Simulation summary

formula & symmetry & case & method & remark & result \\
\hline
Ca3IrIn3Ge2 & P31m & As substituting for Ge, 1 in 6 & r²SCAN & - & lattice constant a 7.375 Å; lattice constant c 4.353 Å; mean distance from the doped site to its 9 nearest neighbours 3.038 Å; change in volume per atom 0.097 % \\
cubic monocalcium silicate perovskite & Pm-3m & substitutional Au impurity at the Ca site, 1 in every 8 substituted & r²SCAN & - & lattice constant a 3.582 Å; change in volume per atom 0.523 % \\
SrAgTeF & P4/nmm & substitutional P impurity at the Te site, 1 in every 8 substituted & r²SCAN & - & lattice constant a 4.309 Å; lattice constant c 9.617 Å; mean distance from the doped site to its 4 nearest neighbours 2.590 Å; change in volume per atom -1.833 % \\
In₆AsSb₅ & C2 & substitutional Si impurity at the As site, 1 in every 4 substituted & r²SCAN & - & lattice constant a 6.477 Å; lattice constant b 19.41 Å; lattice constant c 6.473 Å; mean distance from the doped site to its 4 nearest neighbours 2.601 Å; change in volume per atom -0.554 % \\
HgIn₂PbCl₄ & C2/m & - & HSE06 & - & lattice constant a 14.09 Å; lattice constant b 4.363 Å; lattice constant c 9.212 Å; density 5.002 g/cm³; mean distance to the nearest neighbour 2.997 Å; β of the conventional cell 114.0 ° \\
cubic gallium monophosphide & - & substitutional Pd impurity at the Ga site, 1 in every 27 substituted & r²SCAN & - & lattice constant a 5.449 Å; mean distance from the doped site to its 4 nearest neighbours 2.342 Å; change in volume per atom -0.175 % \\
W₃Ga & Pm-3n & - & r²SCAN & - & lattice constant a 4.972 Å; density 16.79 g/cm³; mean distance to the nearest neighbour 2.559 Å; mean distance from W to its 14 nearest neighbours 2.889 Å \\
InAl2As2Sb & I-4m2 & - & HSE06 & - & lattice constant a 4.229 Å; lattice constant c 17.97 Å; density 4.551 g/cm³; mean distance to the nearest neighbour 2.547 Å; shortest distance between two atoms 2.501 Å \\
Sr₂HfPtO₆ & C2/m & - & r²SCAN & - & lattice constant a 9.822 Å; lattice constant b 5.659 Å; lattice constant c 5.723 Å \\
Pd9Te17N & R3m & - & r²SCAN & - & lattice constant a 12.01 Å; lattice constant c 15.86 Å \\
α-AgGaO2 & R-3m & Au substituting for Ag, 1 in 7 & r²SCAN & - & lattice constant a 2.986 Å; lattice constant c 18.62 Å; mean distance from the doped site to its 2 nearest neighbours 2.043 Å; change in volume per atom 0.112 % \\
HfPt4Ni3 & C2/m & Fe substituting for Ni (next to 4 Ni and 8 Pt), 1 in 12 & r²SCAN & - & lattice constant a 5.521 Å; lattice constant b 5.524 Å; lattice constant c 7.950 Å; mean distance from the doped site to its 12 nearest neighbours 2.689 Å; change in volume per atom 0.399 % \\
HfCuZn & P-62m & - & r²SCAN & - & lattice constant a 6.794 Å; lattice constant c 3.514 Å; density 10.90 g/cm³; mean distance to the nearest neighbour 2.572 Å; shortest distance between two atoms 2.477 Å \\
scheelite-type CaMoO4 & I41/a & S substituting for O, 1 in 16 & HSE06 & - & lattice constant a 5.344 Å; lattice constant c 11.74 Å; mean distance from the doped site to its nearest neighbour 2.170 Å; change in volume per atom 6.418 % \\
SrCa₂Pt₉ & R-3m & substitutional Na impurity at the Sr site, 1 in every 4 substituted & r²SCAN & - & lattice constant a 5.400 Å; lattice constant c 26.39 Å; mean distance from the doped site to its 20 nearest neighbours 3.387 Å; change in volume per atom -0.584 % \\
ScAg₈Zn₂ & C2/m & - & r²SCAN & - & lattice constant a 14.60 Å; lattice constant b 4.007 Å; lattice constant c 6.726 Å; density 9.249 g/cm³; mean distance to the nearest neighbour 2.769 Å; β of the conventional cell 108.6 ° \\
FeCo₇ & Fm-3m & substitutional Ni impurity at the Fe site, 1 in every 4 substituted & PBEsol & - & lattice constant a 6.954 Å; mean distance from the doped site to its 12 nearest neighbours 2.447 Å; change in volume per atom -0.267 % \\
BaCo₂S₃ & Cmcm & substitutional Br impurity at the S site (4-fold site), 1 in every 12 substituted & r²SCAN & - & lattice constant a 8.547 Å; lattice constant b 11.16 Å; lattice constant c 5.472 Å; mean distance from the doped site to its 4 nearest neighbours 2.603 Å; change in volume per atom 3.296 % \\
BaTiO₃ (barium titanium oxide) & C222₁ & substitutional Hf impurity at the Ba site (site 1 of 2), 1 in every 6 substituted & PBEsol & - & lattice constant a 5.739 Å; lattice constant b 9.745 Å; lattice constant c 13.79 Å; change in volume per atom -1.448 % \\
Ta₄W₅Mo & P4/mmm & - & r²SCAN & - & lattice constant a 3.209 Å; lattice constant c 16.09 Å; density 17.43 g/cm³; mean distance to the nearest neighbour 2.772 Å; shortest distance between two atoms 2.747 Å \\
Ti₅TaIn₄ & P4/mmm & - & r²SCAN & - & lattice constant a 2.978 Å; lattice constant c 21.22 Å; density 7.763 g/cm³; mean distance to the nearest neighbour 2.960 Å; shortest distance between two atoms 2.919 Å \\
SnGe & P21 & - & PBEsol & - & lattice constant a 6.287 Å; lattice constant b 6.344 Å; lattice constant c 7.544 Å \\
Pd₃Ag₂Sn & P2/m & substitutional Pt impurity at the Pd site (next to 6 Ag, 4 Pd and 2 Sn), 1 in every 12 substituted & r²SCAN & - & lattice constant a 4.725 Å; lattice constant b 5.993 Å; lattice constant c 7.143 Å; mean distance from the doped site to its 12 nearest neighbours 2.863 Å; change in volume per atom 0.128 % \\
PbMn₂Br₆ & - & free-standing 2D crystal & r²SCAN & - & lattice constant a 4.003 Å; lattice constant b 21.43 Å; height between the outermost atoms 3.297 Å \\
eulytite (bismuth orthosilicate) & - & substitutional Hg impurity at the Bi site, 1 in every 8 substituted & r²SCAN & - & lattice constant a 10.27 Å; mean distance from the doped site to its 3 nearest neighbours 2.335 Å; change in volume per atom -1.089 % \\
Mn₂Fe₃Pt₃Ni₈ & Pm & substitutional Mo impurity at the Mn site (next to 1 Fe, 1 Mn, 8 Ni and 2 Pt), 1 in every 4 substituted & PBEsol & - & lattice constant a 4.422 Å; lattice constant b 5.141 Å; lattice constant c 8.510 Å; mean distance from the doped site to its 12 nearest neighbours 2.560 Å; change in volume per atom 0.415 % \\
B₆C & R-3m & - & r²SCAN & - & lattice constant a 5.541 Å; lattice constant c 12.22 Å \\
In2Al4PSb5 & P1 & - & r²SCAN & - & lattice constant a 4.382 Å; lattice constant b 7.593 Å; lattice constant c 11.56 Å \\
ScMnFe₂C & P4/mmm & - & PBEsol & doubtful & lattice constant a 3.825 Å; lattice constant c 3.817 Å; density 6.649 g/cm³; mean distance to the nearest neighbour 2.069 Å \\
V₅MnSi₂ & P-4m2 & - & r²SCAN & - & lattice constant a 4.609 Å; lattice constant c 4.632 Å \\
AlB6N4P3 & R3m & - & r²SCAN & - & lattice constant a 2.946 Å; lattice constant c 50.79 Å \\
SiO₂ (silicon(IV) oxide) & C2/m & substitutional N impurity at the O site (site 2 of 8), 1 in every 24 substituted & HSE06 & - & lattice constant a 10.43 Å; lattice constant b 15.10 Å; lattice constant c 9.007 Å; mean distance from the doped site to its 2 nearest neighbours 1.694 Å; change in volume per atom 0.918 % \\